Calculated properties

Mg3Ta2Al18 in Fd-3m
functional: DFT (r2SCAN)
mean linear thermal expansion (100 K): 7.3 ppm/K
mean linear thermal expansion (200 K): 11.9 ppm/K
mean linear thermal expansion (300 K): 13.3 ppm/K
mean linear thermal expansion (400 K): 13.9 ppm/K
mean linear thermal expansion (500 K): 14.2 ppm/K
mean linear thermal expansion (700 K): 14.5 ppm/K

CuGeAsSe in R3m
functional: DFT (r2SCAN)
mean linear thermal expansion (1000 K): 10.1 ppm/K
mean linear thermal expansion (1300 K): 10.2 ppm/K

cubic dimagnesium stannide
functional: DFT (r2SCAN)
mean linear thermal expansion (1000 K): 16.7 ppm/K

monoclinic gadolinium orthosilicate
functional: DFT (r2SCAN)
mean linear thermal expansion (1000 K): 9.9 ppm/K
mean linear thermal expansion (1300 K): 10.0 ppm/K